Simulation summary

isolated neutral Xe–W atom pair, lowest electronic state found, spin-unrestricted
functional: scalar-relativistic r²SCAN
net number of unpaired electrons at 1.1 Å: 2
net number of unpaired electrons at 1.2 Å: 2
net number of unpaired electrons at 1.3 Å: 2
net number of unpaired electrons at 1.4 Å: 0.00
net number of unpaired electrons at 1.5 Å: 4
net number of unpaired electrons at 1.6 Å: 4

isolated neutral Te–La atom pair, lowest electronic state found, spin-unrestricted
functional: scalar-relativistic r²SCAN
net number of unpaired electrons at 0.8 Å: 3
net number of unpaired electrons at 1 Å: 3
net number of unpaired electrons at 1.1 Å: 3
net number of unpaired electrons at 1.2 Å: 1
net number of unpaired electrons at 1.3 Å: 3
net number of unpaired electrons at 1.4 Å: 3

isolated neutral Kr–Bi atom pair, lowest electronic state found, spin-unrestricted
functional: scalar-relativistic CCSD(T)
remark: unlike r2SCAN's
net number of unpaired electrons at 0.45 Å: 3
net number of unpaired electrons at 0.6 Å: 3

isolated neutral Co–Zn atom pair, lowest electronic state found, spin-unrestricted
functional: scalar-relativistic MP2
remark: unlike r2SCAN's
net number of unpaired electrons at 0.8 Å: 5

isolated neutral Sc–Y atom pair, lowest electronic state found, spin-unrestricted
functional: scalar-relativistic ωB97M-V
remark: unlike r2SCAN's
net number of unpaired electrons at 0.8 Å: 0.00
net number of unpaired electrons at 1.6 Å: 0.00
net number of unpaired electrons at 2.2 Å: 0.00

isolated neutral Ca–Sr atom pair, lowest electronic state found, spin-unrestricted
functional: scalar-relativistic r²SCAN
remark: spin-contaminated, so the true ground state's may differ
net number of unpaired electrons at 1.2 Å: 0.00
net number of unpaired electrons at 3 Å: 0.00
net number of unpaired electrons at 3.25 Å: 0.00
net number of unpaired electrons at 3.5 Å: 0.00

an isolated pair of neutral Al and Au atoms, lowest electronic state found, spin-unrestricted
functional: scalar-relativistic r²SCAN
net number of unpaired electrons at 0.6 Å: 2
net number of unpaired electrons at 0.7 Å: 2
net number of unpaired electrons at 0.8 Å: 2
net number of unpaired electrons at 0.9 Å: 4
net number of unpaired electrons at 1.1 Å: 2
net number of unpaired electrons at 1.2 Å: 2

isolated neutral F–Os atom pair, lowest electronic state found, spin-unrestricted
functional: scalar-relativistic r²SCAN
net number of unpaired electrons at 1.1 Å: 1
net number of unpaired electrons at 1.2 Å: 1
net number of unpaired electrons at 1.3 Å: 1
net number of unpaired electrons at 1.4 Å: 3
net number of unpaired electrons at 1.5 Å: 3
net number of unpaired electrons at 1.6 Å: 3

isolated neutral K–V atom pair, lowest electronic state found, spin-unrestricted
functional: scalar-relativistic Hartree-Fock
remark: unlike r2SCAN's
net number of unpaired electrons at 2 Å: 4
net number of unpaired electrons at 2.2 Å: 4

an isolated pair of neutral Sc and Kr atoms, lowest electronic state found, spin-unrestricted
functional: scalar-relativistic r²SCAN
remark: spin-contaminated, so the true ground state's may differ
net number of unpaired electrons at 2.2 Å: 1
net number of unpaired electrons at 2.4 Å: 1
net number of unpaired electrons at 2.6 Å: 1
net number of unpaired electrons at 2.8 Å: 1
net number of unpaired electrons at 3 Å: 1
net number of unpaired electrons at 3.25 Å: 1

isolated neutral Ar–V atom pair, lowest electronic state found, spin-unrestricted
functional: scalar-relativistic CCSD(T)
remark: unlike r2SCAN's
net number of unpaired electrons at 0.25 Å: 1
net number of unpaired electrons at 1.1 Å: 3
net number of unpaired electrons at 1.3 Å: 3
net number of unpaired electrons at 1.4 Å: 3
net number of unpaired electrons at 1.5 Å: 3
net number of unpaired electrons at 1.6 Å: 3

isolated neutral Be–W atom pair, lowest electronic state found, spin-unrestricted
functional: scalar-relativistic Hartree-Fock
remark: unlike r2SCAN's
net number of unpaired electrons at 0.25 Å: 2
net number of unpaired electrons at 0.3 Å: 2
net number of unpaired electrons at 0.35 Å: 2
net number of unpaired electrons at 1.5 Å: 4
net number of unpaired electrons at 1.6 Å: 4

La (free atom, neutral), lowest spin-unrestricted state found
functional: scalar-relativistic PBE0
net number of unpaired spins: 1

isolated neutral Cs–La atom pair, lowest electronic state found, spin-unrestricted
functional: scalar-relativistic r²SCAN
net number of unpaired electrons at 0.45 Å: 2
net number of unpaired electrons at 0.5 Å: 0.00
net number of unpaired electrons at 0.6 Å: 0.00
net number of unpaired electrons at 0.8 Å: 4
net number of unpaired electrons at 0.9 Å: 2
net number of unpaired electrons at 1 Å: 2

isolated neutral Tc–Pb atom pair, lowest electronic state found, spin-unrestricted
functional: scalar-relativistic Hartree-Fock
remark: unlike r2SCAN's
net number of unpaired electrons at 1.5 Å: 3
net number of unpaired electrons at 1.8 Å: 5

isolated neutral B–Pd atom pair, lowest electronic state found, spin-unrestricted
functional: scalar-relativistic r²SCAN
net number of unpaired electrons at 0.125 Å: 3
net number of unpaired electrons at 0.15 Å: 3
net number of unpaired electrons at 0.2 Å: 1
net number of unpaired electrons at 0.25 Å: 1
net number of unpaired electrons at 0.3 Å: 1
net number of unpaired electrons at 0.35 Å: 1

isolated neutral Cu–Re atom pair, lowest electronic state found, spin-unrestricted
functional: scalar-relativistic CCSD(T)
remark: unlike r2SCAN's
net number of unpaired electrons at 1.6 Å: 6

isolated neutral B–Ti atom pair, lowest electronic state found, spin-unrestricted
functional: scalar-relativistic CCSD(T)
remark: unlike r2SCAN's
net number of unpaired electrons at 0.15 Å: 1
net number of unpaired electrons at 0.2 Å: 1

an isolated pair of neutral B and F atoms, lowest electronic state found, spin-unrestricted
functional: scalar-relativistic Hartree-Fock
remark: unlike r2SCAN's
net number of unpaired electrons at 0.2 Å: 2
net number of unpaired electrons at 0.4 Å: 2

isolated neutral He–Cd atom pair, lowest electronic state found, spin-unrestricted
functional: scalar-relativistic r²SCAN
net number of unpaired electrons at 0.7 Å: 0.00
net number of unpaired electrons at 0.8 Å: 0.00
net number of unpaired electrons at 0.9 Å: 0.00
net number of unpaired electrons at 1 Å: 0.00
net number of unpaired electrons at 1.1 Å: 0.00
net number of unpaired electrons at 1.2 Å: 0.00

isolated neutral V–Tl atom pair, lowest electronic state found, spin-unrestricted
functional: scalar-relativistic r²SCAN
net number of unpaired electrons at 0.7 Å: 2
net number of unpaired electrons at 0.8 Å: 2
net number of unpaired electrons at 0.9 Å: 2
net number of unpaired electrons at 1 Å: 2
net number of unpaired electrons at 1.1 Å: 4
net number of unpaired electrons at 1.2 Å: 4

isolated neutral Ga–Rb atom pair, lowest electronic state found, spin-unrestricted
functional: scalar-relativistic r²SCAN
net number of unpaired electrons at 2 Å: 2
net number of unpaired electrons at 2.2 Å: 2
net number of unpaired electrons at 2.4 Å: 2
net number of unpaired electrons at 2.6 Å: 2
net number of unpaired electrons at 2.8 Å: 2

an isolated pair of neutral N and Re atoms, lowest electronic state found, spin-unrestricted
functional: scalar-relativistic Hartree-Fock
remark: unlike r2SCAN's
net number of unpaired electrons at 0.7 Å: 2
net number of unpaired electrons at 0.8 Å: 2
net number of unpaired electrons at 1.3 Å: 2
net number of unpaired electrons at 1.4 Å: 2
net number of unpaired electrons at 1.5 Å: 2

an isolated pair of neutral Cu and Ba atoms, lowest electronic state found, spin-unrestricted
functional: scalar-relativistic Hartree-Fock
remark: unlike r2SCAN's
net number of unpaired electrons at 0.45 Å: 5
net number of unpaired electrons at 1.1 Å: 3
net number of unpaired electrons at 1.2 Å: 3
net number of unpaired electrons at 1.3 Å: 3
net number of unpaired electrons at 1.4 Å: 3
net number of unpaired electrons at 1.5 Å: 3

isolated neutral S–Ti atom pair, lowest electronic state found, spin-unrestricted
functional: scalar-relativistic MP2
remark: unlike r2SCAN's
net number of unpaired electrons at 1.6 Å: 0.00
net number of unpaired electrons at 1.8 Å: 0.00

isolated neutral Sc–Ga atom pair, lowest electronic state found, spin-unrestricted
functional: scalar-relativistic r²SCAN
net number of unpaired electrons at 0.2 Å: 2
net number of unpaired electrons at 0.25 Å: 4
net number of unpaired electrons at 0.35 Å: 2
net number of unpaired electrons at 0.4 Å: 2
net number of unpaired electrons at 0.45 Å: 2
net number of unpaired electrons at 0.5 Å: 2

isolated neutral He–Hf atom pair, lowest electronic state found, spin-unrestricted
functional: scalar-relativistic r²SCAN
net number of unpaired electrons at 0.8 Å: 2
net number of unpaired electrons at 0.9 Å: 2
net number of unpaired electrons at 1 Å: 2
net number of unpaired electrons at 1.1 Å: 2
net number of unpaired electrons at 1.2 Å: 2
net number of unpaired electrons at 1.3 Å: 2

isolated neutral Zn–Ba atom pair, lowest electronic state found, spin-unrestricted
functional: scalar-relativistic ωB97M-V
remark: unlike r2SCAN's
net number of unpaired electrons at 0.3 Å: 2
net number of unpaired electrons at 0.35 Å: 2
net number of unpaired electrons at 0.4 Å: 2
net number of unpaired electrons at 0.6 Å: 2
net number of unpaired electrons at 3 Å: 0.00
net number of unpaired electrons at 3.25 Å: 0.00

isolated neutral Zn–Mo atom pair, lowest electronic state found, spin-unrestricted
functional: scalar-relativistic r²SCAN
net number of unpaired electrons at 2.2 Å: 6
net number of unpaired electrons at 2.4 Å: 6
net number of unpaired electrons at 2.6 Å: 6

isolated neutral C–Mg atom pair, lowest electronic state found, spin-unrestricted
functional: scalar-relativistic r²SCAN
net number of unpaired electrons at 0.07 Å: 0.00
net number of unpaired electrons at 0.1 Å: 0.00
net number of unpaired electrons at 0.125 Å: 0.00
net number of unpaired electrons at 0.15 Å: 0.00
net number of unpaired electrons at 0.2 Å: 0.00
net number of unpaired electrons at 0.25 Å: 2

isolated neutral Mg–Ru atom pair, lowest electronic state found, spin-unrestricted
functional: scalar-relativistic PBE0
remark: unlike r2SCAN's
net number of unpaired electrons at 0.3 Å: 0.00
net number of unpaired electrons at 0.7 Å: 4

isolated neutral Zn–Nb atom pair, lowest electronic state found, spin-unrestricted
functional: scalar-relativistic LDA
remark: unlike r2SCAN's
net number of unpaired electrons at 1.4 Å: 3